Computed values

Task: estimate the r²SCAN result for HgN2 (C2/m).
Answer: hole effective mass (harmonic mean over directions) 0.537 m₀

Q: What does rev-vdW-DF2 give for Ag4Cl5Na (I4/mmm) (remark: doubtful: it includes the strain energy of another functional's geometry)?
A: The formation energy is -0.81 eV atom⁻¹.

Task: estimate the HSE06 result for Au4BaPd2 (I4/mmm) (remark: doubtful: it includes the strain energy of another functional's geometry).
Answer: formation energy -0.42 eV atom⁻¹

Task: estimate the PBEsol result for copper(I) tetracyanoborate (P-43m) (-1.6% biaxial strain in the (001) plane).
Answer: low-frequency dielectric constant 3.4